Computed values

Calculations on LiZnSn [F-43m] with TPSS yield a mean density of states in a window of roughly ±0.2 eV centred on E_F of 0.368 states/eV per atom and a mean carrier speed at the Fermi energy of 11.45 10⁵ m/s.
With HSE06 hybrid DFT, we obtain for tetragonal PdPt4MgSb [P4/mmm, no. 123] an elastic stiffness coefficient c33 of 244.8 GPa, an elastic stiffness coefficient c44 of 86.08 GPa, a Poisson's ratio from the Hill-averaged bulk and shear moduli of 0.321, a longitudinal sound speed in the polycrystalline material of 4.373 km s⁻¹, a polycrystalline shear wave velocity of 2.246 km s⁻¹ and a Debye temperature Θ_D from the average sound velocity of 292.5 K.
With AM05, we obtain for orthorhombic Sn2GeSi [Pmm2, no. 25] (biaxially strained by +0.75% in the (001) plane) a theoretical energy band gap of 0.00 eV.
Calculations on tetragonal SnCd3Se4 [I-42m, no. 121] with DFT (PBEsol) yield a theoretical energy band gap of 0.87 eV.
Calculations on CuAu-ordered AlGaN2 [P-4m2, no. 115] with DFT-LDA yield a theoretical minimum direct band gap of 2.857 eV.
Calculations on rock-salt SnSe [Fm-3m] with DFT (PBEsol) yield a lattice parameter a of 5.933 Å, a ρ_calc of 6.286 g/cc, an avg. NN distance r_NN of 2.967 Å and a Sn–neighbour distance averaged over the 6 closest atoms of 2.967 Å. Experimentally, it has a = 6.02 Å (cF8). Experimentally, SnSe (orthorhombic distorted rock salt, Pnma) has a density of 6.18 g/cm³ (300 K).
With HSE06 hybrid DFT, we obtain for tetragonal InTlCuAgTe4 [I-4, no. 82] an E_form of -0.32 eV per atom.
With HSE06 hybrid DFT, we obtain for Ge2ZrTiO8 [Imm2] (on the lattice of Hf2ZrTiO8) a theoretical energy band gap of 2.70 eV.
With HLE17, we obtain for zincblende AlP [F-43m, no. 216] (uniaxial strain ∥ [111]: +3.6%, transverse dimensions constant) a theoretical energy band gap of 2.74 eV. Experiment gives unstrained AlP (F-43m) a band gap of 2.45 eV (300 K).
With r2SCAN meta-GGA, we obtain for tetragonal Al2W2NbTi3 [I4mm, no. 107] a ρ_calc of 8.387 g/cc, an avg. NN distance r_NN of 2.747 Å, a lattice parameter a of 4.621 Å, a unit-cell parameter c of 12.21 Å, a Ti–neighbour distance averaged over the 14 closest atoms of 2.951 Å and a Nb–neighbour distance averaged over the 14 closest atoms of 2.954 Å.
With optB88-vdW, we obtain for Y4HfZrN6 [C2/m] (remark: doubtful: it includes the strain energy of another functional's geometry) an enthalpy of mixing ΔH_mix from the Immm end members Y2HfN3 and Y2ZrN3 of -0.674 meV/atom.
With r²SCAN+D3(BJ), we obtain for tetragonal Rh2LaSi2N [I4/mmm, no. 139] a mean density of states in a window of roughly ±0.2 eV centred on E_F of 0.333 states/eV per atom.
With r²SCAN+SOC, we obtain for monoclinic SnAg5 [C2, no. 5] (remark: doubtful: it includes the strain energy of another functional's geometry) an E_form of 0.02 eV per atom.
With HSE06 hybrid DFT, we obtain for cubic SiC2N4 [Pn-3m, no. 224] a theoretical energy band gap of 5.59 eV.
With DFT (PBEsol), we obtain for Pb2TiSnO6 [P4mm] a softest optical mode frequency at q = 0 (negative if unstable) of -90.28 cm^-1, a mean clamped-ion dielectric constant of 6.769, a static refractive index n(0) averaged over directions of 2.602 and a linear birefringence (e-ray index minus o-ray index) of -0.075.
Calculations on rhombohedral SnPbSSe [R-3m, no. 166] with HSE06 hybrid DFT yield a theoretical energy band gap of 0.22 eV.